TaRh2Ga in P4/mmm
functional: PBEsol
elastic constant C13: 183.5 GPa
elastic constant C33: 351.6 GPa
elastic constant C44: 128.4 GPa
Poisson's ratio (Hill average): 0.306
longitudinal speed of sound in a polycrystal: 5.394 km/s
transverse speed of sound in a polycrystal: 2.854 km/s

(100)-oriented CoPtPdNi surface in I-4m2, 7.5 Å slab
functional: HSE06
net moment: 1.00 μB/atom

In5GaP6 in C2, (100) surface, 18.5 Å film
functional: HISS
computed smallest direct gap: 2.115 eV

InAl2P2Sb in P3m1
functional: PBEsol
remark: without LO-TO splitting
top optical phonon: 403 cm-1